| crystal | space group | case | method | remark | result |
|---|---|---|---|---|---|
| La2Ag3GaAl4 | P-4m2, no. 115 | Al_La⁰, 30-atom cell, μ_i = μ_i(pure element) | PET-OMat-S (machine-learned potential) | - | defect formation energy 3.20 eV |
| ScRhGe | P-62m | - | GGA-PBEsol | - | volume 16.1 Å³ per atom |
| CaHgO2 | P6_3/mmc, no. 194 | (11-20)-oriented surface, 7.1 Å slab | HSE | - | electron affinity 1.95 eV |
| Ni3AuZn2 | P4/mmm, no. 123 | (110)-oriented surface, 7.9 Å slab | r²SCAN | - | density of states within about 0.2 eV of the Fermi level 0.487 states/eV per atom |
| Zr4Co | Ibam, no. 72 | (110)-oriented surface, 10.9 Å slab | GGA-PBEsol | - | work function 3.19 eV |
| beryllium monoxide | F-43m, no. 216 | (110)-oriented surface, 13.4 Å slab | HISS | - | ionization potential 9.14 eV |
| Y3Au4Si4 | Immm, no. 71 | Ag_Au (3-fold site), 25% Ag doping | AM05 | - | density of states within about 0.4 eV of the Fermi level 0.391 states/eV per atom |
| Zr5Te4 | I4/m | (101) surface, 14.3 Å film | SG4 | doubtful: it includes the strain energy of another functional's geometry | surface energy 1.38 J/m² |
| Cu2SnBr6 | R-3 | sheet, 4 layers | r²SCAN+D3(BJ) | - | ionization potential 5.97 eV |
| V3Ni5 | Pbam, no. 55 | neutral antisite vanadium on the Ni sublattice (site 3 of 3), 32 atoms per supercell | r²SCAN | - | density of states within about 0.4 eV of the Fermi level 1.034 states/eV per atom |
| Fe2CoPd | P4/mmm, no. 123 | Pt_Pd (site 1 of 2), 16.7% Pt doping | r²SCAN | - | density of states within about 0.4 eV of the Fermi level 0.558 states/eV per atom; spin polarisation near the Fermi level -58.12 %; net spin moment of the cell 48.98 μB; largest spin moment on one atom 3.221 μB |
| dihafnium sulfide | P6_3/mmc, no. 194 | B_S, 1 of 8 replaced | r²SCAN | - | density of states within about 0.4 eV of the Fermi level 0.363 states/eV per atom |
| Al3AsSb2 | P63mc | neutral Sb interstitial, 48-atom cell | r²SCAN | doubtful: the moment doesn't fit the electron count, so bands are partly filled on this k-mesh | calculated gap between filled and empty levels 0.000 eV |
| Hf2Ge | I4/mcm, no. 140 | Ti_Hf, 1 of 16 replaced | GGA-PBEsol | - | substitution energy 0.29 eV |
| LiZrPdIn | F-43m | neutral Zr-on-Pd antisite, 32-atom cell | HSE12 | doubtful: the moment doesn't fit the electron count, so bands are partly filled on this k-mesh | calculated gap between filled and empty levels 0.000 eV; net spin moment of the cell 3.25 μB; largest spin moment on one atom 0.901 μB |
| MoCr2 | Fd-3m | Co substituting for Cr, 1 in 16 | GGA-PBEsol | - | substitution energy -0.27 eV |
| Ba2Pt3 | C2/c, no. 15 | V_Pt⁰ (site 2 of 2), 30 atoms per supercell | HSE | - | density of states within about 0.4 eV of the Fermi level 0.266 states/eV per atom |
| Mg3Zn3S5Se | Cm, no. 8 | (010)-oriented surface, 5.9 Å slab | HSE12 | doubtful: it includes the strain energy of another functional's geometry | surface energy 0.57 J/m² |
| Pd2F5 | P-1 | O substituting for F (site 2 of 3), 1 in 20 | AM05 | doubtful: it includes the strain energy of another functional's geometry | substitution energy 1.61 eV |
| Sr3SbBr3 | Pm-3m | Bi substituting for Sb, 1 in 4 | LAK | doubtful: it includes the strain energy of another functional's geometry | substitution energy 0.63 eV |
| Na2Li2NpO5 | Cm, no. 8 | (010)-oriented surface, 4.5 Å slab | GGA-PBEsol | - | ionization potential 3.12 eV |
| Ba2PtNi | R3m, no. 160 | (11-20)-oriented surface, 6.5 Å slab | HSE | - | calculated band gap 0.00 eV |
| Mg3VO4 | P2/c, no. 13 | Li_i⁰, 32 atoms per supercell | rSCAN | doubtful | calculated widest gap near the Fermi level 1.584 eV |
| ordered NbW0.5Mo0.5 | - | (110)-oriented slab, around 9 Å in thickness | HSE | - | calculated band gap 0.00 eV |